InGaZnO4 (amorphous, quench rate = 3 K/ps), O atom (bonded to 3 In; 3.92 Å from the defect) at an O vacancy holding one H (charge -1; as H on metal; the missing O was bonded to 2 In and 1 Ga; nearest metals Ga at 1.7 Å, In at 1.8 Å, In at 2.2 Å, Ga at 3.3 Å and Zn at 3.5 Å); r2SCAN (remark: not checked against measurements; a learned potential made the glass; it may ionize in a larger cell; metals trap two of the electrons, and in HSE06 such forms are almost never as stable as charge +1; without the cell's charged background, about 0.2 eV higher per unit of positive charge; with the core hole its sign may differ); ΔE_B(O 1s, initial state) with respect to the pristine-film O average -0.75 eV; initial-state chemical shift of the O 1s XPS binding energy from the same atom's defect-free value -0.03 eV